Compound  Space group  Theory  Mean spins with what they induce (Cu) [μB]
BaCu₂O₈V₂  P1̄  r2SCAN  0.90